Computed values

D03 Fe3Ge, Cr-for-Fe substitution (next to 8 Fe), 1 in 24 by DFT-r2SCAN → lattice constant a 5.760 Å, mean distance from the doped site to its 8 nearest neighbours 2.531 Å, change in volume per atom 0.406 %
Sr3Co2O4Cl2, (101)-oriented film, about 8 Å thick, with Ni for the outermost Co by DFT-PBEsol → net moment 0.33 μB/atom